1. HfO4Sn [C2/c, No. 15]: DFT-PBEsol highest Γ-point phonon frequency of the simulation cell 716.0 1/cm
2. AlLa6SiZn4 [I4/mmm, No. 139]: AM05 mean density of states in a window of roughly ±0.4 eV centred on EF 0.832 states/eV per atom
3. ordered In0.75Al0.25As0.5P0.5 [Cmm2, No. 35]: DFT-PBEsol highest Γ-point phonon frequency of the simulation cell 385.0 1/cm
4. Ba3MgO [Pm-3m], +2% biaxial strain in the (001) plane, other dimensions held: optB88-vdW theoretical electronic band gap 0.00 eV
5. BrClF4K6 [C2/m, No. 12]: DFT (r2SCAN) heat of formation -2.64 eV atom⁻¹
6. Sr2Co2OSe2F2 [I4/mmm], at 12 GPa: DFT-PBEsol (remark: without LO-TO splitting) highest phonon wavenumber at q = 0 (without LO–TO splitting) 438 1/cm
7. ordered MgBr0.5I1.5 [Pm, No. 6]: HSE06+D3 a-axis length 6.973 Å, lattice parameter b 4.084 Å, c lattice constant 7.048 Å, ρ_calc 4.213 g/cc, mean NN distance 2.806 Å, conventional-cell β 90.46 degrees
8. CoCu5 [P4/mmm, No. 123], +1.5% [001] uniaxial strain: DFT (r2SCAN) mean atomic volume 11.4 A^3/atom
9. AuNi2Zn [I-4m2, No. 119]: MACE-MPA-0 (machine-learned potential) isotropic shear modulus μ (Hill approximation) 47.88 GPa, Young's modulus (Voigt–Reuss–Hill average) 129.8 GPa, elastic tensor component C11 179.8 GPa, elastic tensor component C12 133.9 GPa, elastic tensor component C13 131.5 GPa, elastic tensor component C33 192.8 GPa
10. D022 InPd3, 7.5 GPa: optB88-vdW softest optical mode frequency at q = 0 (negative if unstable) 142.2 1/cm
11. C4HfTi4 [I4/m, No. 87]: hybrid DFT (HSE06) heat of formation -0.98 eV atom⁻¹
12. SnVZr [I4/mmm, No. 139]: r²SCAN+D3(BJ)-ATM+SOC mean density of states in a window of roughly ±0.4 eV centred on EF 0.646 states/eV per atom
13. Al2HfPd [P4/mmm, No. 123]: DFT (r2SCAN) softest optical mode frequency at q = 0 (negative if unstable) 113.1 1/cm, phonon-induced electrical resistivity parallel to the basal plane at 300 K 12.17 uOhm cm, e-ph resistivity at 300 K (I ∥ c) 13.94 uOhm cm, dimensionless electron–phonon coupling λel-ph 0.318, mean free path of electrons at 300 K 10.12 nm
14. C3MoNbW [Cm, No. 8]: DFT (r2SCAN) mean atomic volume 10.8 A^3/atom
15. Au2RhTa [P4/mmm, No. 123]: LDA (VWN) mean density of states in a window of roughly ±0.2 eV centred on EF 1.220 states/eV per atom, average electron speed at the Fermi level 2.550 10⁵ m/s
16. S6SnTiZr [Cm, No. 8]: TASK theoretical electronic band gap 1.08 eV
17. FrO4TaTl2 [I-42m, No. 121]: DFT (r2SCAN) theoretical minimum direct band gap 2.188 eV
18. PbS2TiZr [Cmcm, No. 63]: DFT-PBEsol mean density of states in a window of roughly ±0.2 eV centred on EF 0.668 states/eV per atom
19. BiBrSTeZn4 [I-4m2, No. 119]: rev-vdW-DF2 (remark: doubtful: it relaxed to a cell whose proportions differ from the given one's by over 8%) mean density of states in a window of roughly ±0.2 eV centred on EF 0.414 states/eV per atom
20. ordered MgSe0.75Te0.25 [R3m, No. 160]: BEEF-vdW heat of formation -1.17 eV atom⁻¹
21. Al2BaZn2 [I4/mmm, No. 139]: rev-vdW-DF2 (remark: without LO-TO splitting) highest phonon wavenumber at q = 0 (without LO–TO splitting) 213 1/cm
22. Ba2SrSi6 [R-3]: TM heat of formation -0.44 eV atom⁻¹
23. CdHf [P4/nmm, No. 129]: hybrid DFT (HSE06) mean density of states in a window of roughly ±0.2 eV centred on EF 0.330 states/eV per atom
24. Pb2MgN6C6O6 [R-3]: DFT-PBEsol (remark: doubtful: the cell isn't fully relaxed) mh* (harmonic average over directions) 1.965 m_e, isotropic shear modulus μ (Hill approximation) 31.01 GPa, Young's modulus (Voigt–Reuss–Hill average) 81.02 GPa, elastic tensor component C11 191.9 GPa, elastic tensor component C12 55.57 GPa